Computed values

Formula; Symmetry; System; Method; Remark; E_form [eV atom⁻¹]; measured
Ca2NiSi2O7; P-421m; -; PBE+U; -; -2.93; -
RbCuCrN2; P-4m2; -; PBE; doubtful: it includes the strain energy of another functional's geometry; 0.03; -
orthorhombic tridymite (SiO2); C2221; -; PBE; -; -2.81; SiO2 (crII): formation enthalpy -910.7 kJ/mol, or -3.1463 eV/atom (298.15 K, crystalline, low-temperature phase)
TiHfCN; P4/mmm; -; PBEsol; -; -1.43; -
Ga3Al2N3Sb2; R3m; -; PET-OMat-S (machine-learned potential); -; -0.27; -
MoB2; P6_3/mmc; -; PBEsol; -; -0.49; MoB2 (hexagonal, P6/mmm): formation enthalpy -96.2 kJ/mol, or -0.332 eV/atom (298 K)
CaAu2O4; I41/a; -; MACE-MPA-0 (machine-learned potential); -; -1.19; -
TaZrC; P3m1; -; PET-OMat-S (machine-learned potential); -; -0.59; -
HfZrAu2Al2; P-62m; -; PBEsol; -; -0.65; -
MgSiN2; P-6m2; -; PBE; -; 0.36; -
ScBi2FeO6; R3; -; r2SCAN; doubtful: it includes the strain energy of another functional's geometry; -2.02; -
GaScN2; P-4m2; -; PBE; -; -1.13; -
NdMnO3; Pnma; -; PBE+U; -; -2.97; -
Ge5As3; P4/mmm; ordered P4/mmm structure with 42% unlike-atom pairs; PBE; -; 0.18; -
ZrNb7N8; Cmmm; -; r2SCAN; -; -1.26; -
HfCu; P-6m2; -; PBE; -; 0.17; -
CsKF2; P4/mmm; -; PBE; -; -2.62; -
NiVAs2; Pmn2_1; -; r2SCAN; doubtful: it includes the strain energy of another functional's geometry; -0.43; -
Cd4Pb2S3Se3; P3m1; -; PBEsol; -; -0.48; -
TaMo; P4/nmm; -; PET-OMAD-S (machine-learned potential); -; -0.12; -
Ge8S3Se4Te; Pm; -; rev-vdW-DF2; -; -0.27; -
SiGe; P3m1; -; PET-OMat-S (machine-learned potential); -; 0.03; -
CdVO3; P4mm; -; PBE; doubtful: it includes the strain energy of another functional's geometry; -1.64; -
CdP4; P21/c; -; r2SCAN; -; -0.14; -
CoCu; P-3m1; -; LDA; doubtful: it includes the strain energy of another functional's geometry; 0.12; -
CSi7; R3m; -; PBEsol; -; 0.23; -
Al8Se7S; Pm; -; PET-OMAD-S+D3(BJ) (machine-learned potential); -; -0.63; -
Ag5PS4Cl2; Amm2; -; PBEsol; -; -0.30; -
Co2ZrSi2; I4/mmm; -; PBE; doubtful: it includes the strain energy of another functional's geometry; -0.79; -
CoNiGe2Si2; R-3m; -; PBE; doubtful: it includes the strain energy of another functional's geometry; -0.27; -
CuAu-ordered GaAlAs2; P-4m2; -; LDA; -; -0.39; -
Mg3HgZn2O6; P3m1; -; PBEsol; -; -1.83; -